Calculated properties

HSE06@PBE gives Bi$_{3}$SbTe$_{6}$ [Cm, monoclinic] a calculated smallest direct gap of 0.434 eV.
HSE06@PBE predicts that the (11$\bar{2}$0) Al$_{2}$PAs surface [R3m, rhombohedral] (9.9 Å film) has a calculated smallest direct gap of 2.002 eV.
LDA gives the (110) TiSnS$_{4}$ surface [Imma, orthorhombic] (10.0 Å film) a calculated smallest direct gap of 0.763 eV.
PBEsol predicts that the (11-20) surface of Al2PSb [R3m] (10.3 Å film) has a calculated smallest direct gap of 0.783 eV.